DFT results

[PET-OMat-S (machine-learned potential)] indium gallium arsenide In4Ga3As7 [R3m]: B0 = 51 GPa
[DFT-PBE] Pt2LiZn intermetallic [P4/mmm]: B0 = 137 GPa
[DFT-PBEsol] lutetium yttrium tantalum oxide LuYTa2O8 [C2]: B0 = 168 GPa
[MACE-MPA-0 (machine-learned potential)] NbMo2CrN4 [P2/m]: B0 = 340 GPa
[MACE-MPA-0 (machine-learned potential)] cubic diamond (carbon): B0 = 359 GPa [experiment: bulk modulus 443 GPa (diamond, polycrystal, CVD diamond)]
[PET-OMAD-S (machine-learned potential)] AlAsPTl [Pmm2]: B0 = 62 GPa
[PET-OMat-S (machine-learned potential)] BePb4S4Se [Cm]: B0 = 25 GPa
[DFT-PBEsol] yttrium scandium indium nitride YScInN3 [P3m1]: B0 = 185 GPa